1. 4-cation-layer rutile (P42/mnm) SnO2(110) slab in vacuum, 2×1 cell, with 2 × (O added as a peroxide) on each face per 43 Å² cell: one-shot HSE06 on r2SCAN+rVV10 orbitals and geometries (remark: not checked against measurements; the k-mesh can miss a band edge) ionisation energy (mean of both faces) 8.30 eV, electron affinity (mean of both faces) 6.48 eV, calculated band gap (counting any surface states) 1.82 eV
2. freestanding (010)-oriented ZrO2 thin film 6 cation layers thick, cut from the ferroelectric orthorhombic Pca2_1 phase, polar axis c, with 2 HF taken up on each face per 27 Å² cell: HSE06 on r2SCAN+rVV10 geometries (remark: this method missed its lab check; sensitive to the arrangement of H; the k-mesh can miss a band edge) ionisation energy (from the bulk band edge, mean of both faces) 8.77 eV
3. a free-standing (001) film of 6 cation layers cut from antipolar orthorhombic (Pbca) ZrO2, indexed on a 10.1 × 5.3 × 5.1 Å cell, bare, doped with 1 Sr for Zr and 1 O vacancy per 53 Å² cell, dopants in the middle layers: r2SCAN+rVV10 (remark: not checked against measurements; the doped film is only metastable; the k-mesh can miss a band edge) ionisation energy (face with the higher vacuum level) 7.28 eV, ionisation energy (face with the lower vacuum level) 6.99 eV, electron affinity (face with the higher vacuum level) 3.43 eV, electron affinity (face with the lower vacuum level) 3.14 eV, calculated band gap (counting any surface states) 3.85 eV
4. freestanding (100)-oriented Hf0.5Zr0.5O2 thin film 6 cation layers thick, cut from the ferroelectric orthorhombic Pca2_1 phase, polar axis c, Hf and Zr in alternate planes, 1×2 cell, bare, doped with 1 Ba for Hf and 1 O vacancy per 51 Å² cell, dopants in the outermost cation layer at the face with the lower vacuum level before doping: one-shot HSE06 on r2SCAN+rVV10 orbitals and geometries (remark: not checked against measurements; the k-mesh can miss a band edge) ionisation energy (face with the higher vacuum level before doping) 8.36 eV, ionisation energy (face with the lower vacuum level before doping) 6.32 eV, electron affinity (face with the higher vacuum level before doping) 3.87 eV, electron affinity (face with the lower vacuum level before doping) 1.83 eV, calculated band gap (counting any surface states) 4.49 eV
5. 10-cation-layer rutile (P42/mnm) GeO2(001) slab in vacuum, 2×2 cell, with 4 H2O taken up on each face per 78 Å² cell: r2SCAN+rVV10 (remark: the same calculation in HSE06 missed its lab check; sensitive to the arrangement of H; the k-mesh can miss a band edge) ionisation energy (from the bulk band edge, mean of both faces) 6.37 eV
6. a free-standing (100) film of 6 cation layers cut from β (C2/m) Ga2O3, indexed on a 12.2 × 3.0 × 5.8 Å cell, 2×1 cell, bare, doped with 2 Mg for Ga and 1 O vacancy per 35 Å² cell, dopants in the outermost cation layer: r2SCAN+rVV10 (remark: not checked against measurements; the k-mesh can miss a band edge) ionisation energy (face near the dopants) 6.79 eV, ionisation energy (far face) 7.03 eV, electron affinity (face near the dopants) 4.12 eV, electron affinity (far face) 4.36 eV, calculated band gap (counting any surface states) 2.67 eV
7. substrate-free Hf0.5Zr0.5O2 film 6 cation layers thick, cut parallel to the (101) plane of the tetragonal P42/nmc crystal, indexed on a 3.6 × 3.6 × 5.2 Å cell, Hf and Zr in alternate planes, bare, doped with 1 Ce for Hf per 45 Å² cell, dopants in the second cation layer: r2SCAN+rVV10 (remark: not checked against measurements; the k-mesh can miss a band edge) ionisation energy (face near the dopants) 7.09 eV, ionisation energy (far face) 7.15 eV, electron affinity (face near the dopants) 5.11 eV, electron affinity (far face) 5.17 eV, calculated band gap (counting any surface states) 1.98 eV
8. a free-standing (101) film of 6 cation layers cut from anatase (I41/amd) TiO2, 2×1 cell, bare, doped with 1 Zr for Ti per 39 Å² cell, dopants in the middle layers: one-shot HSE06 on r2SCAN+rVV10 orbitals and geometries (remark: not checked against measurements; the k-mesh can miss a band edge) ionisation energy (face with the higher vacuum level) 8.42 eV, ionisation energy (face with the lower vacuum level) 8.35 eV
9. a free-standing (001) film of 5 cation layers cut from θ (C2/m) Al2O3, indexed on a 11.8 × 2.9 × 5.6 Å cell, bare: HSE06 on r2SCAN+rVV10 geometries (remark: not checked against measurements; the k-mesh can miss a band edge) ionisation energy (face with the higher vacuum level) 9.45 eV, electron affinity (face with the higher vacuum level) 4.75 eV, electron affinity (face with the lower vacuum level) 2.95 eV, calculated band gap (counting any surface states) 4.70 eV
10. a free-standing (110) film of 6 cation layers cut from rutile (P42/mnm) TiO2, 2×1 cell, bare, doped with 1 N for O and 1 F for O per 38 Å² cell, dopants in the outermost cation layer: r2SCAN+rVV10 (remark: not checked against measurements; the k-mesh can miss a band edge) ionisation energy (face near the dopants) 7.03 eV, ionisation energy (far face) 7.33 eV, electron affinity (face near the dopants) 5.00 eV, electron affinity (far face) 5.30 eV, calculated band gap (counting any surface states) 2.03 eV
11. antipolar o-Hf0.5Zr0.5O2 (100) film (Pbca, freestanding, 6 cation layers thick), indexed on a 10.0 × 5.2 × 5.1 Å cell, Hf and Zr in alternate planes, with 1 × (O replaced by 2 Cl) on each face per 27 Å² cell: r2SCAN+rVV10 (remark: not checked against measurements; the k-mesh can miss a band edge) ionisation energy (mean of both faces) 7.76 eV, electron affinity (mean of both faces) 4.41 eV, calculated band gap (counting any surface states) 3.35 eV
12. free-standing (101)-oriented anatase TiO2 film (I41/amd, 6 cation layers thick), 2×1 cell, bare, doped with 1 Al for Ti and 1 F for O per 39 Å² cell, dopants in the middle layers: one-shot HSE06 on r2SCAN+rVV10 orbitals and geometries (remark: not checked against measurements; the k-mesh can miss a band edge) ionisation energy (face with the higher vacuum level) 8.45 eV, ionisation energy (face with the lower vacuum level) 8.35 eV
13. substrate-free Hf0.5Zr0.5O2 film 6 cation layers thick, cut parallel to the (101) plane of the tetragonal P42/nmc crystal, indexed on a 3.6 × 3.6 × 5.2 Å cell, Hf and Zr in alternate planes, with 2 H2O taken up on each face, doped with 1 Sr for Hf and 1 O vacancy per 45 Å² cell, dopants in the second cation layer at the face with the higher vacuum level before doping: r2SCAN+rVV10 (remark: not checked against measurements; includes a lasting rearrangement of the host; sensitive to the arrangement of H; the k-mesh can miss a band edge) ionisation energy (face with the higher vacuum level before doping) 5.67 eV, ionisation energy (face with the lower vacuum level before doping) 6.91 eV, electron affinity (face with the higher vacuum level before doping) 1.36 eV, electron affinity (face with the lower vacuum level before doping) 2.60 eV, calculated band gap (counting any surface states) 4.31 eV
14. free-standing fluorite (Fm-3m) CeO2(100) slab with 6 cation layers, with 1 × (O added as a peroxide) on each face per 29 Å² cell: r2SCAN+rVV10 (remark: the same calculation in HSE06 missed its lab check; the k-mesh can miss a band edge) ionisation energy (from the bulk band edge, mean of both faces) 7.87 eV
15. substrate-free ZrO2 film 6 cation layers thick, cut parallel to the (101) plane of the tetragonal P42/nmc crystal, indexed on a 3.6 × 3.6 × 5.2 Å cell, bare, doped with 1 Mg for Zr and 1 O vacancy per 45 Å² cell, dopants in the middle layers: one-shot HSE06 on r2SCAN+rVV10 orbitals and geometries (remark: not checked against measurements; the doped film is only metastable; the k-mesh can miss a band edge) ionisation energy (face with the higher vacuum level) 7.90 eV, ionisation energy (face with the lower vacuum level) 7.55 eV, electron affinity (face with the higher vacuum level) 2.46 eV, electron affinity (face with the lower vacuum level) 2.11 eV, calculated band gap (counting any surface states) 5.44 eV
16. substrate-free Hf0.5Zr0.5O2 film 6 cation layers thick, cut parallel to the (101) plane of the tetragonal P42/nmc crystal, indexed on a 3.6 × 3.6 × 5.2 Å cell, Hf and Zr in alternate planes, bare, doped with 2 Ga for Hf and 1 O vacancy per 45 Å² cell, dopants in the outermost cation layer: r2SCAN+rVV10 (remark: not checked against measurements; the doped film is only metastable; the k-mesh can miss a band edge) ionisation energy (face near the dopants) 7.15 eV, ionisation energy (far face) 7.14 eV, electron affinity (face near the dopants) 3.29 eV, electron affinity (far face) 3.28 eV, calculated band gap (counting any surface states) 3.86 eV